Task: estimate the r2SCAN+rVV10 result for an O atom (bonded to C and Hf; one of 2 alike) of intact adsorbed Hf(OMe)4 on dried a-SiO2 with strained, exposed Si atoms and 1.4 free OH groups per nm² (coverage 0.69 per nm²) (remark: one small patch, and a learned potential made the glass; the surface is metastable, as it has a lower form; at best metastable, as a reacted form is lower).
Answer: bond length O-C 1.41 Å, bond length O-Hf 1.91 Å and height above the adsorbate-free surface's top heavy atom 2.2 Å

Task: estimate the ωB97M-V//r2SCAN+rVV10 with a CCSD(T) cluster correction result for the reaction SiH4(g) + Cl* → H* + SiH3Cl(g) (exchange with a surface group; the two bonds swap partners) at a surface Si atom that is rebonded to a step on stepped Si(001)-2x1:Cl surface, SB steps, rebonded edge structure (4.73 nm² cell) (remark: not checked against measurements).
Answer: activation barrier (from the adsorbed state) 1.83 eV, transition-state energy (relative to the separated reactants) 1.51 eV, reverse barrier (from the adsorbed products) 1.74 eV and overall barrier (largest rise from any state to a later one, desorption included) 1.83 eV

Task: estimate the r2SCAN-D4//ωB97X-D3(BJ) result for the Bi(OH)2 + OH dissociation channel of the isolated Bi(OH)3 molecule (remark: not checked against measurements).
Answer: bond dissociation energy at 0 K 3.33 eV

Task: estimate the RPBE//rev-vdW-DF2 result for the reaction Ru(EtCp)(dmpd)* → Ru(CH3C(CH)CHC(CH2)CH3)(EtCp)* + H* on Ru(0001) precovered with 7.5 O per nm² (1.59 nm² cell, dmpd: 2,4-dimethylpentadienyl).
Answer: energy of the transition state less that on the clean surface, both relative to the gas 0.30 eV

Q: What does DD-RSH-CAM give for substitutional rhenium on the silicon site in beta-Si3N4 (remark: spin-orbit coupling matters here, and is left out; less sure for a partly filled d or f shell)?
A: The transition level above valence band (-1/-4) is 5.43 eV and the transition level below conduction band (-1/-4) is 1.45 eV.

Q: What does r2SCAN+rVV10 give for a rearranged form of amorphous Al2O3 with OH, after adsorbing 3.6 HCl per nm² (1.11 nm² cell) (remark: a rebuilt layer, which a real surface needn't reach; one patch of a glass that a learned potential made)?
A: The shift of the vacuum level from the unmodified surface (against the potential deep in the slab) is 1.93 eV.

Task: estimate the optB88-vdW//rev-vdW-DF2 result for the reaction Al(C2H5)* → Al* + C2H5* on Al-terminated Al3Ti(110) (remark: this method puts whole depositions too far uphill).
Answer: reaction energy (each species adsorbed separately) 0.45 eV

Q: What does HISS give for an interstitial H defect in the near-interface region of a SiO2/4H-SiC(1-100) stack (2.0 Å into the 4H-SiC from interface 1, bonded to 1 C + 1 Si at charge +1, bonded to 1 C at charge -1) (remark: one site in one model; shallow levels aren't counted)?
A: The stable charge with the Fermi level at the VBM of 4H-SiC is 1 e and the stable charge with the Fermi level at the CBM of 4H-SiC is -1 e.

Task: estimate the HSE06 result for La,Gd-codoped polar orthorhombic (Pca2_1) ZrO2 with La on 3.12% and Gd on 3.12% of the cation sites and compensating vacancies on 1.56% of the O sites (stress-free, one quasi-random Zr30LaGdO63 cell) (remark: not checked against measurements).
Answer: mean optical permittivity 4.64

Q: What does r2SCAN with semicore states give for a Zn atom (bonded to 4 O at 1.88 to 2.43 Å) in low-density amorphous InGaZnO4 (5.24 g/cm³) (defect-free, quenched sample 3) (remark: such values missed their lab check; a learned potential made the glass)?
A: The quadrupole coupling C_Q of ⁶⁷Zn is 43.4 MHz.

Q: What does r2SCAN-D4//PBE0-D3(BJ) give for the gas-phase reaction MoO(NMe2)4 → Mo(O)H(NMe2)3 + MeN=CH2 (remark: not checked against measurements)?
A: The reaction enthalpy at 298 K is 121.6 kJ/mol.

Q: What does CCSD(T)//PBE0-D3(BJ) give for the gas-phase reaction Al(CH3)2Br → Al(CH3)Br + CH3 (remark: not checked against measurements)?
A: The reaction enthalpy at 298 K is 343.1 kJ/mol.

Task: estimate the rev-vdW-DF2 result for subsurface N (interstitial) at stepped Ir(211) (1.4 N atoms/nm², most stable site 2.15 to 4.3 Å deep).
Answer: largest displacement of a host atom 0.28 Å and strain energy of the host lattice 1.84 eV

Task: estimate the PBEsol on r2SCAN geometries result for Cu at an Zr site in a-Zr41Si11N48 (mean over sites) (remark: not checked against measurements; a learned potential made the glass; other atoms move most in some hops; some hops don't start from their lowest state; some hops differ from the host atom's; only 2 sites gave a value; sites were chosen for an easy hop of the host's atom).
Answer: activation energy of the vacancy hop relative to Zr's own (barrier difference less binding) -1.51 eV

Task: estimate the r2SCAN with a full core hole result for an O atom (neighbours Zn at 1.91 Å (which has 4 O), In at 2.15 Å (5 O), In at 2.35 Å (6 O), In at 2.43 Å (6 O); 2.79 Å from the defect) at an O vacancy (charge +2; the missing O was bonded to 2 In and 2 Zn; nearest metals Zn at 1.9 Å, In at 2.2 Å, In at 2.3 Å, Zn at 2.6 Å and Ga at 3.2 Å) in amorphous 5:1:6 indium-gallium-zinc oxide (remark: such values missed their lab check; a learned potential made the glass).
Answer: shift of the onset of the O K-edge absorption (relative to the same atom without the defect) -0.45 eV and shift of the centroid of the O K-edge absorption (relative to the same atom without the defect) -0.11 eV

Task: estimate the RPBE result for substitutional indium on the silicon site in FeSi-type CoSi (remark: not checked against measurements).
Answer: lowest principal value of the elastic dipole (positive if it expands the crystal) 12.3 eV, middle principal value of the elastic dipole (positive if it expands the crystal) 12.3 eV and highest principal value of the elastic dipole (positive if it expands the crystal) 18.0 eV

Task: estimate the LDA result for B-substituted GaN in the layered hexagonal phase, kept flat, with B at 8.33% cation-site occupancy (stress-free, one quasi-random Ga44B4N48 cell) (remark: not checked against measurements).
Answer: energy relative to the wurtzite phase 445.1 meV per formula unit

Task: estimate the PBEsol result for a tungsten-vacancy complex in Au (in the lowest form on its migration path).
Answer: local moment on the solute 0.0 μB and change in the total moment from the defect 0.0 μB

Q: What does r2SCAN ΔSCF give for an O atom (neighbours Zn at 2.00 Å (which has 4 O), Zn at 2.02 Å (4 O), In at 2.18 Å (5 O), In at 2.25 Å (6 O); 2.7 Å from the defect) at an O vacancy (charge 0; the missing O was bonded to 2 Ga and 1 Zn; nearest metals Ga at 1.4 Å, Ga at 1.7 Å, Zn at 2.0 Å, Zn at 3.0 Å and In at 3.2 Å) in amorphous 2:1:2 indium-gallium-zinc oxide (remark: not checked against measurements; a learned potential made the glass)?
A: The core-level O 1s binding-energy shift (relative to its element's mean in the defect-free film) is 0.11 eV.

Q: What does r2SCAN-D4/SMD//B3LYP-D4 give for the aqueous cleavage of the P-O bond of PO(OH)2-OPO(OH)2 (a cluster model of phosphosilicate glass) by water (helped by H3PO4) (3 further explicit waters, etchant at 1 mol/L, direct path with no adduct) (remark: this method missed its lab check)?
A: The Gibbs energy barrier at 25 °C (largest rise from the reactants or any minimum reached first) is 111.3 kJ/mol and the log10 of the Eyring rate per bond in s⁻¹ (25 °C, 1 mol/L of etchant) is -6.7.

Q: What does r2SCAN+rVV10 give for TiO2 anatase ((101) film at -0.5% biaxial strain, space group C2/m, the ideal anatase cell's axes) (remark: not checked against measurements)?
A: The lattice constant a is 3.786 Å, the lattice constant b is 3.756 Å, the lattice constant c is 9.499 Å, the volume per formula unit is 33.77 Å³ and the largest deviation of a cell angle from 90° is 0.5 degrees.

Q: What does r2SCAN-D4//ωB97X-D3(BJ) give for gaseous NH2OH (name: hydroxylamine) (remark: not checked against measurements; the ion is at best metastable)?
A: The adiabatic electron affinity (the anion is in loosely held pieces) is 0.06 eV and the anion vertical detachment energy (the anion is in loosely held pieces) is 2.47 eV.

Q: What does ωB97M-V/SMD//B3LYP-D4 give for the intermediate in the aqueous cleavage of the Si-O bond of Si(OSiH3)2(CH3)-OSiH3 (a cluster model of a low-k organosilicate) by acid hydrolysis with H3O⁺ (3 further explicit waters, etchant at 1 mol/L, associative path; at this point: adduct)?
A: The Si-O Wiberg bond order (bond to the leaving group) is 0.27, the intrinsic atomic orbital charge on the central Si is 1.79 e and the intrinsic atomic orbital charge on the leaving O is -0.85 e.

Q: What does TASK on r2SCAN geometries give for In2O3 (Ia-3) doped on In sites at an atomic ratio Hf/(Hf + In) = 6.25% (1.9×10²¹ cm⁻³) (periodic array of neutral dopants, site beside 6 O, at the undoped r2SCAN lattice, site symmetry 2, no spin-orbit coupling) (remark: not checked against measurements; another form is close in energy, and other methods may prefer it)?
A: The number of free electrons per dopant is 1.